Simulation summary

Task: estimate the r²SCAN result for Ti$_{4}$NbSiSb$_{2}$ (space group I4/mcm).
Answer: magnetization M 0.00 Bohr magnetons per atom